Simulation summary

[DFT-r2SCAN] B24CMg2 [P-4n2, #118], (110) surface, outermost layer B, subsurface Mg, from the bulk band edges: IP = 4.49 eV
[DFT-HSE06] Bi2O6ScY [R3, #146], (11-20) surface, outermost layer O, subsurface O, O and YBi2Sc, from the bulk band edges: IP = 6.78 eV
[DFT-HSE06] Ba2SrWO6 [C2/m], (11-1) surface, ending in O over 2 Ba, from the bulk band edges: IP = 4.97 eV
[r2SCAN+rVV10] Ba2GeSe4 [P21/m, #11], (010) surface, outermost layer Se, subsurface Ba2GeSe2, from the bulk band edges: IP = 5.59 eV
[r2SCAN+U] fenaksite (FeKNaO10Si4), (010) surface, outermost layer O (out of 3 O), subsurface Si, 2 O (out of 3 O) and KO2, from the bulk band edges: IP = 4.60 eV
[DFT-r2SCAN] AlIn2N3 [Cmc21, #36], (100) surface, outermost layer In, subsurface N, from the bulk band edges: IP = 5.46 eV
[r2SCAN+rVV10] ordered Mg0.25Hg0.75Se [P-43m, #215], (210) surface, outermost layer Hg (out of MgHg), subsurface half a layer of Se, half a layer of Hg and 2 Se, from the bulk band edges: IP = 5.65 eV
[r2SCAN+U] B3CoLaO7 [Cmme, #67], (221) surface, outermost layer 2 O, subsurface B, from the bulk band edges: IP = 6.05 eV
[DFT-r2SCAN] In2Na3O12P3 [C2/c, #15], (100) surface, outermost layer O, subsurface 2 O, from the bulk band edges: IP = 8.05 eV
[DFT-r2SCAN] CaFe2O24P6Ti2 [R3, #146], (01-12) surface, outermost layer CaO (out of CaO3), subsurface O, from the bulk band edges: IP = 7.70 eV
[r2SCAN+rVV10] AsS2Te [P1, #1], (010) surface, outermost layer S, subsurface AsTe, from the bulk band edges: IP = 5.28 eV
[DFT-r2SCAN] Al3NO3 [Pnma, #62], (001) surface, outermost layer half a layer of Al2O4, subsurface Al, from the bulk band edges: IP = 8.21 eV
[DFT-HSE06] IP21Rb4 [Cmcm, #63], (001) surface, outermost layer half a layer of Rb, subsurface 2 P, from the bulk band edges: IP = 4.73 eV
[DFT-HSE06] C6H12ClCuNO5 [Cc, #9], (010) surface, outermost layer H, subsurface Cl, O, CuCH2, H, OH, N, O, C, C and C2H2, from the bulk band edges: IP = 7.83 eV
[r2SCAN+rVV10] Sr2ZnAsP [Cmc21], (100) surface, ending in Sr2ZnAsP over Sr2ZnAsP, from the bulk band edges: IP = 3.59 eV
[DFT-HSE06] ordered Hf0.25Zr0.75O2 [P-1, #2], (102) surface, outermost layer 4 O, subsurface 2 O, from the bulk band edges: IP = 6.89 eV
[DFT-r2SCAN] H7K2O9P3 [P-1, #2], (101) surface, outermost layer H (out of HO), subsurface O, H, HO, P, O (out of HO) and P, from the bulk band edges: IP = 7.28 eV
[DFT-HSE06] cobalt metaborate (CoB2O4) [C2/c, #15], (100) surface, outermost layer B, subsurface 2 O, from the bulk band edges: IP = 6.95 eV
[DFT-HSE06] Ca5Ge3O11 [P-1, #2], (100) surface, outermost layer 2 O, subsurface Ca (out of CaGe), Ge (out of CaGe) and 2 O, from the bulk band edges: IP = 7.00 eV
[DFT-HSE06] AgCd2AlSe4 [I-42m], (101) surface, ending in half a plane of Ag over Se, from the bulk band edges: IP = 6.27 eV
[DFT-HSE06] rubidium ruthenate(VI) (Rb2RuO4) [Pnma, #62], (101) surface, outermost layer 2 O, subsurface Rb, from the bulk band edges: IP = 5.06 eV
[DFT-r2SCAN] MgSn2O3 [Pnma], (101) surface, ending in Sn over O, from the bulk band edges: IP = 4.57 eV
[DFT-HSE06] LaO8V2Y [I-4m2, #119], (100) surface, outermost layer 2 O, subsurface LaYV2O4, from the bulk band edges: IP = 8.49 eV
[DFT-HSE06] C6H8Ag2N4O6S [P-1, #2], (11-1) surface, outermost layer H (out of HO2), subsurface CNO, 2 H, 2 O (out of HO2) and AgH, from the bulk band edges: IP = 6.82 eV
[r2SCAN+rVV10] (H3O)2ZrF6 [C2/c], (001) surface, ending in H over F (out of HF), half a plane of O, H (out of HF) and H, from the bulk band edges: IP = 9.68 eV
[r2SCAN+rVV10] ordered Mg0.5Cd0.5Se [P-4m2, #115], (112) surface, outermost layer MgCdSe2, subsurface MgCdSe2, from the bulk band edges: IP = 6.27 eV
[DFT-HSE06] CdCu2GeS2Se2 [C2, #5], (001) surface, outermost layer half a layer of Cd, subsurface Se, from the bulk band edges: IP = 5.43 eV
[DFT-HSE06] tin(IV) oxide (SnO2) [Pbcn, #60], (001) surface, outermost layer O, subsurface Sn, O, O, Sn, O, O and Sn, from the bulk band edges: IP = 9.05 eV; vs expt.: SnO2 (P42/mnm): ionisation energy = 7.9 eV (valence band maximum relative to vacuum)
[r2SCAN+U] BCoF5 [C2/c, #15], (110) surface, outermost layer F, subsurface BF, from the bulk band edges: IP = 8.53 eV
[DFT-HSE06] Ag2HgSe4Si [I-42m, #121], (103) surface, outermost layer Ag, subsurface Se, from the bulk band edges: IP = 5.90 eV
[DFT-r2SCAN] ordered Hg0.5Cd0.25Zn0.25S [I-42m, #121], (001) surface, outermost layer half a layer of Hg, subsurface 2 S, from the bulk band edges: IP = 5.72 eV
[DFT-HSE06] C7H6NNaO3S2 [P212121], (001) surface, ending in H over CH, from the bulk band edges: IP = 5.67 eV